Within r2SCAN+rVV10, a short-circuited RuO2(100)/ZrO2(001)/RuO2(100) capacitor with a polar Pca2_1 film and O-terminated electrodes (8 cation planes thick, rutile RuO2 strained to fit the film, abrupt single-domain model, polarization counted from cubic fluorite, polarized from bottom to top, with one O moved from the film's outermost layer into the electrode at the top interface, one per 80 Å², neutral cell) (remark: this method missed its lab check; an electrode reconstructed; an energy is sensitive to spin; the film's middle turned into the tetragonal phase) is found to have an energy to move that O into the electrode of 4.46 eV. a shorted capacitor of polar (Pca21) ZrO2 (001) between RuAl(110) electrodes (8 cation planes thick, CsCl-type RuAl strained to fit the film, abrupt single-domain model, polarization counted from cubic fluorite, polarized from bottom to top, with one O moved from the film's outermost layer into the electrode at the top interface, one per 80 Å², neutral cell) was studied in spin-polarized r2SCAN+rVV10 on geometries relaxed without spin (remark: the same calculation in r2SCAN+rVV10 missed its lab check; includes a change in the film far from the defect; includes a slide or shear of the stack), where its energy to move that O into the electrode equals 1.93 eV.